Simulation summary

formula  symmetry  theory  superconducting temperature by isotropic Eliashberg theory in r2SCAN [K]
InSb₂O₆  P3̄1m, #162  isotropic Eliashberg theory in r2SCAN  24.6